First-principles data

Crystal & Symmetry & Functional & Result \\
\hline
Pd4Sc3Si4 & No. 71 & r2SCAN & electric field gradient V_zz at Pd -5.03 ×10²¹ V/m²; asymmetry parameter of the electric field gradient at Pd 0.03; unsigned quadrupole coupling constant (QCC) of Pd 80.3 MHz; highest Pd NQR frequency 24.1 MHz \\
Y2AsSe & No. 141 & r2SCAN & electric field gradient V_zz at Y -3.96 ×10²¹ V/m²; asymmetry parameter of the electric field gradient at Y 0.86; electric field gradient V_zz at As -2.38 ×10²¹ V/m²; asymmetry parameter of the electric field gradient at As 0.00; unsigned quadrupole coupling constant (QCC) of As 17.9 MHz; highest As NQR frequency 8.94 MHz \\
SnZnNd & No. 194 & r2SCAN & electric field gradient V_zz at Zn 2.01 ×10²¹ V/m²; asymmetry parameter of the electric field gradient at Zn 0.00; unsigned quadrupole coupling constant (QCC) of Zn 5.94 MHz; highest Zn NQR frequency 1.78 MHz; electric field gradient V_zz at Sn -5.08 ×10²¹ V/m²; asymmetry parameter of the electric field gradient at Sn 0.00 \\
Ti6BSe2 & No. 189 & r2SCAN & electric field gradient V_zz at B -0.89 ×10²¹ V/m²; asymmetry parameter of the electric field gradient at B 0.00; unsigned quadrupole coupling constant (QCC) of B 0.878 MHz; highest B NQR frequency 0.439 MHz; electric field gradient V_zz at Se -3.52 ×10²¹ V/m²; asymmetry parameter of the electric field gradient at Se 0.00 \\
BeTlKF6 & No. 11 & r2SCAN & electric field gradient V_zz at K 0.66 ×10²¹ V/m²; asymmetry parameter of the electric field gradient at K 0.88; unsigned quadrupole coupling constant (QCC) of K 0.964 MHz; highest K NQR frequency 0.540 MHz; electric field gradient V_zz at Tl 9.32 ×10²¹ V/m²; asymmetry parameter of the electric field gradient at Tl 0.77 \\
Ca3HfNb3N8 & R-3m & r2SCAN & electric field gradient V_zz at Ca -3.00 ×10²¹ V/m²; asymmetry parameter of the electric field gradient at Ca 0.19; unsigned quadrupole coupling constant (QCC) of Ca 2.96 MHz; highest Ca NQR frequency 0.633 MHz; electric field gradient V_zz at Hf 5.10 ×10²¹ V/m²; asymmetry parameter of the electric field gradient at Hf 0.00 \\
CdCaRb2P2 & No. 72 & r²SCAN+rVV10 & electric field gradient V_zz at Rb -3.35 ×10²¹ V/m²; asymmetry parameter of the electric field gradient at Rb 0.40; unsigned quadrupole coupling constant (QCC) of Rb 10.8 MHz; highest Rb NQR frequency 5.55 MHz; electric field gradient V_zz at Ca 2.74 ×10²¹ V/m²; asymmetry parameter of the electric field gradient at Ca 0.07 \\
InLa2CaO & No. 123 & r²SCAN+rVV10 & electric field gradient V_zz at O 1.76 ×10²¹ V/m²; asymmetry parameter of the electric field gradient at O 0.00; unsigned quadrupole coupling constant (QCC) of O 1.09 MHz; highest O NQR frequency 0.327 MHz \\
C7H4Ag2O6S & No. 15 & r²SCAN+rVV10 & electric field gradient V_zz at S -1.81 ×10²¹ V/m²; asymmetry parameter of the electric field gradient at S 0.69; unsigned quadrupole coupling constant (QCC) of S 3.04 MHz; highest S NQR frequency 1.64 MHz \\
Ta2TiSi6 & No. 21 & r2SCAN & electric field gradient V_zz at Ti 1.57 ×10²¹ V/m²; asymmetry parameter of the electric field gradient at Ti 0.95; unsigned quadrupole coupling constant (QCC) of Ti 9.39 MHz; highest Ti NQR frequency 1.81 MHz; electric field gradient V_zz at Ta 5.02 ×10²¹ V/m²; asymmetry parameter of the electric field gradient at Ta 0.63 \\
PaCoAl & P-62m & r2SCAN & electric field gradient V_zz at Al -0.83 ×10²¹ V/m²; asymmetry parameter of the electric field gradient at Al 0.16; unsigned quadrupole coupling constant (QCC) of Al 2.95 MHz; highest Al NQR frequency 0.882 MHz \\
Rh4Cr3Si & No. 139 & r2SCAN & electric field gradient V_zz at Rh 2.64 ×10²¹ V/m²; asymmetry parameter of the electric field gradient at Rh 0.46; electric field gradient V_zz at Si 0.00 ×10²¹ V/m² \\